According to RPBE, the (0001) surface of Ni6Pb3As5 in P-3m1 has a ΔE_H (RPBE) of 0.60 eV. At the DFT-r2SCAN level, CaTi4Sn3O12 in P-1 shows a formation energy per atom of -2.72 eV/atom. According to DFT-r2SCAN, AgCu2PSe4 in I-42m has an atomic volume of 21.8 Å3/atom. At the HSE06+TS (on r2SCAN+rVV10's structures) level, lithium bicarbonate in P-1 (scheme: MBD-FI, parts: layers) (remark: unreliable with an alkali metal) shows an exfoliation energy per unit area (HSE06+TS-vdW) of 79.2 meV/Å². At the r2SCAN+U+rVV10 level, tantalum vanadium oxide (TaVO5) in P2/c shows a formation energy per atom of -2.70 eV/atom. According to r2SCAN+rVV10, cobalt zirconium bromide (Co2Zr25Br48) in R3m has a formation energy per atom of -1.38 eV/atom. According to DFT-r2SCAN, ordered Hf2IrPdSnSb0.5As0.5 in Pm has a theoretical density of 13.02 g/cm³, a formation energy with respect to competing phases of 259 meV atom⁻¹, an atomization energy per atom of 5.64 eV/atom and a density of states at the Fermi energy of 0.07 per eV per atom. At the DFT-HSE06 level, Cs(H2S)(SeH) in Pnma shows a formation energy per atom of -0.49 eV/atom. At the DFT-r2SCAN level, Cd4Ta3SbO14 in R-3m shows a theoretical density of 7.97 g/cm³, a formation energy with respect to competing phases of -4 meV atom⁻¹ and an atomization energy per atom of 5.47 eV/atom. At the DFT-r2SCAN level, barium tin oxide (Ba8SnO6) in Amm2 shows an incompressibility of 44 GPa. At the r2SCAN+rVV10 level, MgBe3Te2Se2 in Pmn21 shows a theoretical density of 4.40 g/cm³ and an atomization energy per atom of 3.77 eV/atom. According to DFT-r2SCAN, Hf2Rh5Ga in Pbam has an incompressibility of 222 GPa.